We ran MACE-MPA-0 (machine-learned potential) on HfNb2C2Si (P3m1) and found that its bulk modulus is 196 GPa.